Calculated properties

## TaMoN (P4/nmm), substitutional Na impurity at the Mo site (Na_Mo), 1 in 8
GAM results
DOS near E_F (about ±0.4 eV): 0.351 states/eV per atom

## SnSiGe2 (P3m1)
PBEsol results
remark: doubtful
DOS near E_F (about ±0.4 eV): 0.193 states/eV per atom